Computed values

compound; symmetry; case; theory; remark; result
Ca1 Cs1 O3 Tl1; No. 63; -; DD-r²SCANH with spin-orbit coupling; -; computed Eg 4.4 eV
BiAsO4; I41/a; temperature: 300; HSE06 hybrid DFT; -; "κph at room temperature along the most thermally conductive direction, from the BTE at the HSE06 level 2.29 W m-1 K-1; average isotopically pure lattice thermal conductivity at room temperature (BTE, HSE06) 2.02 W m-1 K-1; HSE06-BTE ratio of four-phonon to total scattering for heat-conducting modes at room temperature 15.3 %; Λ50 at room temperature (phonon BTE, HSE06) 2.3 nm; κph(300 K) along a from HSE06 Boltzmann transport calculations 2.29 W m-1 K-1; κ_lat along the b axis at room temperature from the phonon Boltzmann equation in HSE06 2.29 W m-1 K-1"
Au4 Ca1 Cu2; No. 139; -; r2SCAN meta-GGA; -; "modulus of elasticity in shear 23 GPa; Young's modulus E 65 GPa"
GdInO3; P63cm; -; r2SCAN meta-GGA; -; "volumetric mass density 7.38 g cm⁻³; decomposition energy (negative if stable) -5 meV atom⁻¹; cohesive energy (E_coh) 5.78 eV atom⁻¹"
NdPd3Se4; Pm-3n; -; r2SCAN meta-GGA; -; enthalpy of formation -0.9 eV atom⁻¹
half-Heusler HfNiSn; -; (331) slab, no spin; r2SCAN meta-GGA; may be polar; surface formation energy 2.2 J m-2
Cd5 S1 Te4; No. 160; (112̄6) slab; r²SCAN+rVV10; -; surface formation energy 0.5 J m-2
Al1 Ga1 Te2; No. 187; -; r²SCAN+rVV10; -; computed direct gap Eg^dir 1.44 eV
Cd5 S4 Te1; No. 82; (211) slab; r2SCAN meta-GGA; -; surface formation energy 0.6 J m-2
Ba1 Ca1 F4; No. 36; -; HSE06 hybrid DFT; -; computed Eg 8.5 eV
Cr1 O6 Y2; No. 121; -; HSE06 hybrid DFT; -; "band strength A of the most intense infrared absorption with the HSE06 hybrid functional 2909 km/mol per formula unit; ΣI_IR/V (all modes, HSE06) 69.18 km/mol per Å³; HSE06 IR intensity ratio I_max/ΣI 35 %; highest zone-centre vibrational wavenumber from HSE06, excluding the LO shift 1003 1/cm"
Mg2CdS3; Fdd2; -; r²SCAN+rVV10; -; bulk elastic modulus 61 GPa